Computed values

We ran r²SCAN on ordered Ba₀.₅Sr₁.₅GeSe₄ (Pm) and found that its mean distance from Ba to its 11 nearest neighbours is 3.531 Å and its mean distance from Sr to its 11 nearest neighbours is 3.513 Å.
We ran r²SCAN on Ba₂GeSe₄ (P2₁/m) and found that its mean distance from Ba to its 11 nearest neighbours is 3.601 Å.